{"compound": "Sr₉Te₂Se", "space_group": "C2/m", "method": "HSE06", "volume [Å³ per atom]": 48.1}
{"compound": "Mg2HgZnTe4", "space_group": "I-42m", "method": "r2SCAN", "formation energy [eV per atom]": -0.71}
{"compound": "CsTlK₂I₄", "space_group": "P2/m", "method": "PBEsol", "volume [Å³ per atom]": 45.5}
{"compound": "Pd₂AuAl", "space_group": "P4/mmm", "method": "r2SCAN", "formation energy [eV per atom]": -0.64}
{"compound": "niobium diphosphide", "space_group": "P6/mmm", "method": "vdW-DF3-opt2", "computed band gap [eV]": 0.00}
{"compound": "Co₄Ga₃Ge", "space_group": "P4/mmm", "system": "ε_[110] = +0.5%, uniaxial", "method": "PBEsol+DMFT", "largest lasting moment of a d shell in the paramagnet [μB]": 0.306, "largest instantaneous moment of a d shell [μB]": 1.383, "mass enhancement of the quasiparticles": 1.572}
{"compound": "TiOsTe", "space_group": "F4̄3m", "system": "in the TiFeTe lattice", "method": "HSE06", "computed band gap [eV]": 1.81}
{"compound": "ordered SrSe₀.₈Te₀.₂", "space_group": "I4/m", "method": "r2SCAN0", "computed band gap [eV]": 3.86}